Computed values

## amorphous Al2O3 with 7.2 OH per 100 Å² of surface, reaction O-H* + B2H6 → O-B2H5* + H2, A = 1.11 nm² per cell
r²SCAN+rVV10 results
remark: one patch of a glass that a learned potential made; other bonds change too; the slab has a lower form
length of the new B-O bond in the product: 1.37 Å